Calculations on a surface Hf atom (bonded to 5 O and N, and to O of the adsorbate; 1.1 Å below the adsorbate-free surface's top heavy atom) beside intact adsorbed hexafluoroacetylacetone (enol) on aminated monoclinic HfO2(001), with 3.8 bridging NH2 and 3.8 bridging OH per nm² (coverage 0.95 per nm²) with PBEsol ΔSCF on r2SCAN+rVV10 geometries (remark: its lab check passed, but had no case like this; the surface is metastable, as it has a lower form; its calibration, in a metal, may not carry over; at best metastable, as a reacted form is lower; a bond of the surface opens; less sure for a transition metal in a compound) yield a Hf 4f7/2 core ionization energy (relative to the vacuum level of the surface with no adsorbate, calibrated using one experimental peak) of 20.30 eV.